First-principles data

α-cristobalite SiO2(101) with 4.9 Q³ silanols per nm², ordered monolayer of the silanetriol C10H7F17O3Si (O-H* + R-Si(OH)3 → O-Si(OH)2R* + H2O, R = 1H,1H,2H,2H-perfluorodecyl), Γ = 2.45 molecules nm⁻², 1/cell; BEEF-vdW on rev-vdW-DF2 geometries (remark: this kind of calculation missed its lab check; such changes were mostly too negative; the silanes aren't cross-linked); WF shift vs. uncoated substrate (flat-band vacuum-level step) 0.88 eV
InGaZnO4 with an amorphous structure, In atom (bonded to 5 O; 3.19 Å from the defect) at an O vacancy holding one H (charge +1; as H on metal; the missing O was bonded to 1 In, 1 Ga and 1 Zn; nearest metals Zn at 2.0 Å, Ga at 2.0 Å, In at 2.5 Å, Ga at 2.7 Å and Ga at 3.1 Å); HSE06 on r2SCAN geometries (remark: such values missed their lab check, which had only other elements; a learned potential made the glass); quadrupole coupling constant C_Q of ¹¹⁵In -232 MHz